| formula | symmetry | case | method | remark | result | lab value |
|---|---|---|---|---|---|---|
| Ba10V6O25 | P-6 | - | hybrid DFT (HSE06) | - | theoretical minimum direct band gap 3.85 eV; ρ_calc 4.59 g cm⁻³; ΔE vs. competing phases 1 meV per atom | - |
| Rb2Ba3RhTa3O13 | Cmcm | - | hybrid DFT (HSE06) | - | theoretical VBM–CBM gap 2.59 eV | - |
| Hf31RuO64 | P1 | - | hybrid DFT (HSE06) | - | bandgap calculated with spin–orbit coupling (SOC) 2.41 eV | - |
| Ni5Si4 | P21/m | - | DFT (r2SCAN) | - | cell volume per atom 11.9 Å3/atom | - |
| LaP3N6 | Pa-3 | - | r2SCAN+U, at the ground state's structure | - | estimated energy separation from the Ce³⁺ 5d state to the conduction band minimum 0.55 eV | - |
| Pb2PdSn3O12 | Cmmm | - | r2SCAN+rVV10 | - | shear modulus 73 GPa; Young modulus 195 GPa | - |
| MoO3 | P212121 | - | r2SCAN+U | - | shear modulus 38 GPa; Young modulus 86 GPa | - |
| HgBeTe2 | I-42d | - | r2SCAN+rVV10 | - | ρ_calc 6.94 g cm⁻³; ΔE vs. competing phases 13 meV per atom; crystal binding energy relative to isolated atoms 2.69 eV/atom | - |
| Ba3ZnSi2(10-2) slab | P21/c | - | the study of adsorption in HSE06+D4 (starting from r2SCAN's structures) | - | adsorption energy ΔE_O calculated with HSE06+D4 -1.55 eV; adsorption energy ΔE_S calculated with HSE06+D4 -2.55 eV; oxygen adsorption energy minus sulfur adsorption energy using HSE06 with the D4 dispersion correction 1.00 eV | - |
| RhNbO4 | Cmmm | - | hybrid DFT (HSE06) | - | theoretical minimum direct band gap 0.77 eV | - |
| Cr2(CN2)3 | R-3c | - | DFT (r2SCAN) | - | magnetization M 0.55 μB/atom | - |
| Ti4Fe3Co | R-3m | (10-10) surface | DFT (r2SCAN) | - | specific surface energy 2.62 J/m² | - |
| W4AlC3 | P63/mmc | - | DFT (r2SCAN) | - | bulk modulus B 306 GPa | - |
| NaTlTa2O7 | Imma | - | r2SCAN+rVV10 | - | enthalpy of formation -2.54 eV/atom | - |
| MnCH3PO3·H2O | Pmn21 | - | r2SCAN+U+rVV10 | - | ρ_calc 2.31 g cm⁻³ | - |
| ordered InAs0.25P0.75(310) slab | P-43m | - | r2SCAN+rVV10 | - | specific surface energy 0.96 J/m² | - |
| Ge2ON2 | Cmc21 | - | r2SCAN+rVV10 | - | ρ_calc 4.62 g cm⁻³; ΔE vs. competing phases 28 meV per atom; crystal binding energy relative to isolated atoms 4.81 eV/atom | - |
| rutile GeO2(100) slab | P42/mnm | - | band alignment in G0W0 (on r2SCAN's bands) | - | G0W0 ionization potential 10.12 eV; E_vac − E_CBM (G0W0, most stable face) 5.63 eV | - |
| Ac2ThV2N6 | I4/mmm | - | DFT (r2SCAN) | - | cell volume per atom 14.2 Å3/atom | - |
| TiNbO3(10-11) slab | R-3 | - | DFT (r2SCAN) | - | specific surface energy 1.41 J/m² | - |
| ScHfZn4 | F-43m | neutral hafnium vacancy, Hf-rich | DFT (r2SCAN) | - | ΔEf 1.34 eV | - |
| Hf2Te | P4/nmm | - | DFT (r2SCAN) | - | bulk modulus B 40 GPa | - |
| BaAgScTe3 | Cmcm | - | r2SCAN+rVV10 | - | cell volume per atom 30.3 Å3/atom | - |
| SnWO4 | Pnna | - | hybrid DFT (HSE06) | - | theoretical VBM–CBM gap 1.92 eV | band gap = 1.7 eV (α (orthorhombic), indirect, approximate) |
| Zr4TiGe3(411) slab | I4/mcm | - | DFT (r2SCAN) | - | electron work function 3.69 eV | - |
| La2LuZr4S10 | Cm | - | DFT (r2SCAN) | - | bulk modulus B 87 GPa | - |
| Ca3AuV12O32 | P1 | - | hybrid DFT (HSE06) | the magnetic order is undecided | site magnetic moment (max.) 0.76 μB; saturation magnetisation μ_0M_s 0.05 T; energy gain of the FM state over the most stable alternative spin configuration 0.0 meV per magnetic atom | - |
| Zn3WO6(100) slab | C2/c | - | r2SCAN+rVV10 | about 0.4 eV more on a face of like energy | semi-local DFT electron affinity (EA) 3.59 eV; ionization potential (semilocal DFT) 6.47 eV | - |
| CaHg2Cd2O4(OH)Cl | C2/m | - | G0W0@r2SCAN | - | theoretical G₀W₀ gap 2.75 eV | - |
| Ta2Ir5Pd(111) slab | P4/mmm | - | DFT (r2SCAN) | - | electron work function 4.71 eV | - |
| B2O3 | P-62c | - | r2SCANh | - | theoretical minimum direct band gap 8.09 eV; ρ_calc 1.02 g cm⁻³; ΔE vs. competing phases 40 meV per atom | B2O3 (amorphous): density = 1.8 g/cm³ (ambient conditions) |
| La5Tl2(011) slab | Pnma | - | DFT (r2SCAN) | on (011), next to La | kinetic barrier to dissociative adsorption of CH4 gas with the r2SCAN meta-GGA 0.64 eV; r2SCAN CH4* dissociation barrier 0.84 eV; DFT-r2SCAN transition-state energy for bond cleavage in CH4 0.64 eV; r2SCAN final-state (FS) energy of CH4 split into neighbouring adsorbates -0.61 eV | - |